First-principles data

compound	symmetry	system	functional	remark	result
Tl2Te3 (010)	C2/c, monoclinic	9.7 Å film	DFT-r2SCAN	-	mean nearest-neighbor separation 3.053 angstrom; height difference between the highest and lowest nuclei in the film 8.005 angstrom; minimum interatomic distance 2.798 angstrom
Pd2AuCuSn4	-	(10-10) film, about 11 Å thick, with In for the outermost Sn	DFT-PBEsol	-	mean nearest-neighbor separation 2.660 angstrom; vertical distance between the top and bottom atoms 9.255 angstrom; distance from a substituted site to the nearest host atom in the film 2.627 angstrom
NiBi3 (010)	Pnma, orthorhombic	10.2 Å film	DFT-PBEsol	-	mean nearest-neighbor separation 2.594 angstrom; height difference between the highest and lowest nuclei in the film 8.400 angstrom; minimum interatomic distance 2.517 angstrom
BaZn (110)	Pm-3m, cubic	5.6 Å film	DFT-r2SCAN	-	mean nearest-neighbor separation 3.253 angstrom; height difference between the highest and lowest nuclei in the film 3.047 angstrom; minimum interatomic distance 3.253 angstrom
SrYCuSe3 (001)	P2_1/m, monoclinic	8.7 Å film	DFT-HSE06	-	mean nearest-neighbor separation 2.698 angstrom; height difference between the highest and lowest nuclei in the film 6.484 angstrom; minimum interatomic distance 2.475 angstrom
Mo2Sb3 (100)	C2/m, monoclinic	5.9 Å film	DFT-r2SCAN	-	mean nearest-neighbor separation 2.726 angstrom; height difference between the highest and lowest nuclei in the film 4.242 angstrom; minimum interatomic distance 2.593 angstrom
FeCo6Ni2	-	(001)-oriented film, about 10 Å thick (on the ordered crystal's own axes), with Pd for the outermost Co	DFT-PBEsol	-	mean nearest-neighbor separation 2.420 angstrom; vertical distance between the top and bottom atoms 9.195 angstrom; distance from a substituted site to the nearest host atom in the film 2.404 angstrom
Ti2Ni (110)	I4/mmm, tetragonal	12.6 Å film	DFT-r2SCAN	-	mean nearest-neighbor separation 2.503 angstrom; height difference between the highest and lowest nuclei in the film 10.44 angstrom; minimum interatomic distance 2.441 angstrom
Cd2HgS2Se	Imm2	(010) surface, 4.2 Å film	DFT-HSE06	-	mean nearest-neighbor separation 2.481 angstrom; height difference between the highest and lowest nuclei in the film 3.711 angstrom; minimum interatomic distance 2.453 angstrom
ZrCoBC	-	(100) film, about 10 Å thick (on the ordered crystal's own axes), with Mn for the outermost Co	DFT-PBEsol	-	mean nearest-neighbor separation 1.814 angstrom; vertical distance between the top and bottom atoms 8.760 angstrom; distance from a substituted site to the nearest host atom in the film 2.117 angstrom
Ru2RhNi2Al5 (110)	P4mm, tetragonal	4.2 Å film	DFT-r2SCAN	-	mean nearest-neighbor separation 2.477 angstrom; height difference between the highest and lowest nuclei in the film 2.255 angstrom; minimum interatomic distance 2.426 angstrom
IrNi	I41/amd	(001) surface, 11.2 Å film	DFT-r2SCAN	-	mean nearest-neighbor separation 2.558 angstrom; height difference between the highest and lowest nuclei in the film 9.311 angstrom; minimum interatomic distance 2.540 angstrom
PtCu5Zn6 (001)	Immm, orthorhombic	11.5 Å film	DFT-PBEsol	-	mean nearest-neighbor separation 2.535 angstrom; height difference between the highest and lowest nuclei in the film 9.680 angstrom; minimum interatomic distance 2.487 angstrom
Y2NiZn	P4/mmm	(110) surface, 4.8 Å film	DFT-r2SCAN	-	mean nearest-neighbor separation 2.690 angstrom; height difference between the highest and lowest nuclei in the film 2.569 angstrom; minimum interatomic distance 2.603 angstrom
BaMgAl2Si (010)	Imm2, orthorhombic	9.2 Å film	DFT-r2SCAN	-	mean nearest-neighbor separation 2.787 angstrom; height difference between the highest and lowest nuclei in the film 7.251 angstrom; minimum interatomic distance 2.509 angstrom
Mg3Au2Ag2 (0001)	R-3m, rhombohedral	20.1 Å film	DFT-r2SCAN	-	mean nearest-neighbor separation 2.752 angstrom; height difference between the highest and lowest nuclei in the film 18.76 angstrom; minimum interatomic distance 2.691 angstrom
Ir2CoZn	-	(110) film, about 8 Å thick, with Fe for the outermost Co	DFT-PBEsol	-	mean nearest-neighbor separation 2.534 angstrom; vertical distance between the top and bottom atoms 6.004 angstrom; distance from a substituted site to the nearest host atom in the film 2.480 angstrom
MgCu2In (110)	Fm-3m, cubic	6.6 Å film	DFT-r2SCAN	-	mean nearest-neighbor separation 2.692 angstrom; height difference between the highest and lowest nuclei in the film 4.767 angstrom; minimum interatomic distance 2.647 angstrom
CdZnSe2 (100)	Pmn2_1, orthorhombic	4.1 Å film	DFT-HSE06	-	mean nearest-neighbor separation 2.436 angstrom; height difference between the highest and lowest nuclei in the film 2.606 angstrom; minimum interatomic distance 2.385 angstrom
FeSb2	Pnnm	(010) surface, 16.1 Å film	DFT-PBEsol	-	mean nearest-neighbor separation 2.525 angstrom; height difference between the highest and lowest nuclei in the film 14.92 angstrom; minimum interatomic distance 2.514 angstrom
Ni8Cu (110)	I4/mmm, tetragonal	20.8 Å film	DFT-r2SCAN	-	mean nearest-neighbor separation 2.432 angstrom; height difference between the highest and lowest nuclei in the film 19.12 angstrom; minimum interatomic distance 2.403 angstrom
PdAu2In	I-4m2	(100) surface, 10.3 Å film	DFT-r2SCAN	-	mean nearest-neighbor separation 2.838 angstrom; height difference between the highest and lowest nuclei in the film 8.559 angstrom; minimum interatomic distance 2.774 angstrom
TiW2AgAl5	Fmm2	(010) surface, 13.5 Å film	DFT-PBEsol	-	mean nearest-neighbor separation 2.617 angstrom; height difference between the highest and lowest nuclei in the film 11.58 angstrom; minimum interatomic distance 2.537 angstrom
YbPd2Pt	P4/mmm, tetragonal	-	DFT-r2SCAN	doubtful	mean nearest-neighbor separation 2.871 angstrom; mean separation ⟨d⟩ between platinum and its 12 closest neighbors 2.881 angstrom; mean separation ⟨d⟩ between palladium and its 12 closest neighbors 2.881 angstrom
Pd4AgSn	-	(100)-oriented film, about 8 Å thick (on the ordered crystal's own axes), with Au for the outermost Pd	DFT-PBEsol	-	mean nearest-neighbor separation 2.779 angstrom; vertical distance between the top and bottom atoms 7.206 angstrom; distance from a substituted site to the nearest host atom in the film 2.793 angstrom
TiTcCoSn (110)	F-43m, cubic	8.7 Å film	DFT-r2SCAN	-	mean nearest-neighbor separation 2.535 angstrom; height difference between the highest and lowest nuclei in the film 7.076 angstrom; minimum interatomic distance 2.466 angstrom
Cr2Se2ClI	Pmm2, orthorhombic	freestanding sheet, 2 layers	r²SCAN+rVV10	-	mean nearest-neighbor separation 2.506 angstrom; vertical distance between the top and bottom atoms 13.71 angstrom; average spacing between adjacent layers 8.010 angstrom
Sc5NO5 (100)	C2/m, monoclinic	14.0 Å film	DFT-r2SCAN	-	mean nearest-neighbor separation 2.111 angstrom; height difference between the highest and lowest nuclei in the film 12.58 angstrom; minimum interatomic distance 1.993 angstrom
LaPdSb2	-	(100)-oriented film, about 9 Å thick, with Bi for the outermost Sb	DFT-PBEsol	-	mean nearest-neighbor separation 2.830 angstrom; vertical distance between the top and bottom atoms 7.770 angstrom; distance from a substituted site to the nearest host atom in the film 2.718 angstrom
Ga3Al2NP4	Cm	(010) surface, 7.5 Å film	DFT-HSE06	-	mean nearest-neighbor separation 2.150 angstrom; height difference between the highest and lowest nuclei in the film 6.240 angstrom; minimum interatomic distance 1.801 angstrom
Cu2SnS3 (100)	Cmc2_1, orthorhombic	5.7 Å film	DFT-r2SCAN	-	mean nearest-neighbor separation 2.251 angstrom; height difference between the highest and lowest nuclei in the film 4.152 angstrom; minimum interatomic distance 2.215 angstrom
BaGa (100)	I4/mmm, tetragonal	11.0 Å film	DFT-r2SCAN	-	mean nearest-neighbor separation 2.966 angstrom; height difference between the highest and lowest nuclei in the film 9.770 angstrom; minimum interatomic distance 2.398 angstrom